Simulation summary

WC run on La2CdSi (Pmmm) finished: near-Fermi-level density of states (DOS, window half-width ≈ 0.2 eV) = 0.830 states/eV per atom
PET-OMAD-S (machine-learned potential) run on rhombohedral InAl3As2Sb2 (R3m), (0001) in-plane biaxial strain of -1.5% (remark: without LO-TO splitting) finished: highest phonon wavenumber at q = 0 (without LO–TO splitting) = 352 cm⁻¹
DFT (r2SCAN) run on Ca3SiO (Imma), -3.6% uniaxial strain along [010], other dimensions held finished: average nearest-neighbor distance = 2.465 Å, distance from calcium to the closest atom in its first coordination shell = 2.277 Å, longest Ca bond length in the first coordination shell = 2.356 Å
DFT (r2SCAN) run on orthorhombic Li3Sc3Ag3Al2Ga (Imm2), (001) in-plane biaxial strain of -0.5% finished: ΔE vs. the undeformed cell = 0.292 meV atom⁻¹, average in-plane stress (σ_xx + σ_yy)/2 (tensile > 0) = -0.563 GPa
hybrid DFT (HSE06) run on tetragonal Mg2Pb2SeTe3 (P-4m2) finished: calculated band gap = 1.56 eV
DFT (r2SCAN) run on tetragonal La2RhNiB2N2 (P-4m2) finished: near-Fermi-level density of states (DOS, window half-width ≈ 0.2 eV) = 0.277 states/eV per atom
HSE06+BSE run on orthorhombic Ta2O5 (Cmmm), shear strain of +3.6% between the [100] and [010] directions finished: photon energy of the first optically allowed exciton resonance = 4.018 eV, n_BSE(589 nm) = 2.329 [experiment: unstrained Ta2O5 (phase not stated): refractive index 2.24 (single crystal, at 514.5 nm)]
DFT (r2SCAN) run on rhombohedral Pd2NiGe4 (R-3m) finished: near-Fermi-level density of states (DOS, window half-width ≈ 0.2 eV) = 0.374 states/eV per atom